Simulation summary

Q: What does DFT (PBEsol) give for SrPdH6 in R-3m?
A: The ε(0) is 14.

Task: estimate the DFT (r2SCAN) result for Ce2Ru2Al2C in C2/m.
Answer: N(E) within ~0.2 eV of EF 1.354 states/eV per atom, degree of spin polarisation around EF 58.81 % and largest atomic spin magnetic moment 0.716 μB

Task: estimate the rev-vdW-DF2 result for SnS₂ in No. 166.
Answer: Hill shear modulus 20.53 GPa, E_VRH 51.03 GPa, elastic constant C11 120.5 GPa, elastic constant C12 29.00 GPa and elastic constant C13 11.21 GPa

Task: estimate the DFT (r2SCAN) result for CeAsSb in No. 129.
Answer: mean atomic volume 26 Å³ per atom